DFT results

* NiPdAg2O4 (P2/m): optPBE-vdW (remark: doubtful: the cell and its end members may not have kept one structure) PdAgO2–NiAgO2 mixing energy (P2/m endmembers as reference) 26.39 meV atom⁻¹